First-principles data

SSeSn, F_S center in a sheet, 8.33% F by DFT (LDA) => vertical distance between the top and bottom atoms 3.124 Å, ⟨d_NN⟩ (dopant site, 3-fold coordination) 2.384 Å, per-atom area change ΔA/A_0 -0.180 %
ordered Hf3TaTe0.5S0.5Se7, V_Hf^0 center (site 4 of 4) in a sheet, 24-atom cell by DFT-PBE => vertical distance between the top and bottom atoms 3.521 Å, mean outward displacement of first-shell atoms from the defect site 0.070 Å, maximum displacement of a host atom from its unrelaxed position 0.188 Å
NbWS4, P substituting for S (next to 1 Nb and 2 W) in a sheet, 12.5% P by DFT-PBEsol => vertical distance between the top and bottom atoms 3.142 Å, ⟨d_NN⟩ (dopant site, 3-fold coordination) 2.426 Å, per-atom area change ΔA/A_0 0.252 %
BiSbSnTe4, Sn_Bi^0 center in a sheet, 28-atom cell by DFT-PBE => vertical distance between the top and bottom atoms 11.19 Å, mean outward displacement of first-shell atoms from the defect site -0.039 Å, maximum displacement of a host atom from its unrelaxed position 0.090 Å
TaMoSe4, neutral Ta vacancy in a sheet, 36-atom cell by DFT-PBE => vertical distance between the top and bottom atoms 3.477 Å, mean outward displacement of first-shell atoms from the defect site -0.259 Å, maximum displacement of a host atom from its unrelaxed position 0.465 Å
Sc4COCl4, neutral C-on-Cl antisite (site 1 of 2) in a sheet, 20-atom cell by DFT-PBEsol => vertical distance between the top and bottom atoms 5.798 Å, mean outward displacement of first-shell atoms from the defect site -0.122 Å, maximum displacement of a host atom from its unrelaxed position 0.169 Å
HfSe2, V_Se^0 center in a sheet, under +1% of biaxial strain in its plane, 36-atom cell by DFT-PBEsol => vertical distance between the top and bottom atoms 3.337 Å, mean outward displacement of first-shell atoms from the defect site 0.401 Å, maximum displacement of a host atom from its unrelaxed position 0.402 Å
ZrSnS4, Ga substituting for Sn in a sheet, 16.7% Ga by DFT-PBE => vertical distance between the top and bottom atoms 3.360 Å, ⟨d_NN⟩ (dopant site, 6-fold coordination) 2.610 Å, per-atom area change ΔA/A_0 -0.862 %